DFT results

Formula & Case & Functional & Remark & Energy relative to the main interface site (in place of Si, in the interior of Si) [eV] & Energy relative to the main interface site (in place of Ti, in the first atomic layer of C54-TiSi2) [eV] & Energy relative to the main interface site (in place of Ti, in the second atomic layer of C54-TiSi2) [eV] & Energy relative to the main interface site (in place of Ti, in the third atomic layer of C54-TiSi2) [eV] & Energy relative to the main interface site (in place of Ti, in the interior of C54-TiSi2) [eV] \\
\hline
C54-TiSi$_2$(010)/Si(001) interface with Y substituted for Ti & areal density 1.35 × 10¹⁴ cm⁻² & r2SCAN & the contact is strongly strained; an idealized interface; this method failed its lab check & 3.93 & 0.82 & 0.00 & 0.74 & 1.79 \\